Simulation summary

ordered CoSi₀.₅Ge₀.₅ (No. 6), 4 + 4 superlattice by DFT (r2SCAN) → mean distance from Ge to its 6 nearest neighbours 2.396 Å, mean distance from Si to its 6 nearest neighbours 2.349 Å
Ga₂S₂Te (No. 109) by AM05 → volume 25.7 Å³/atom
Sr₄SeSTe₂ (No. 25) by MS1 (remark: doubtful) → mean electron effective mass 0.39 m_e
PdCd₂Cu₂Au₂ (No. 25), 1 + 1 superlattice by DFT (r2SCAN) → volume 17.5 Å³/atom
C15 NbCo2 (Fd-3m) by DFT (PBEsol) → calculated band gap 0.00 eV; vs experimental value: band gap = 0 eV (MgCu2 type, a metal, no gap)
TiS (P63/mmc) by hybrid DFT (HSE06) → calculated band gap 0.00 eV
Sc4SbAsS2 (R-3m), 2 + 2 superlattice by vdW-DF2 → density of states within about 0.4 eV of the Fermi level 0.463 states/eV per atom
Gd₂VAsO₈ (No. 119), 1 + 1 superlattice by HISS → largest spin moment on one atom 6.941 μB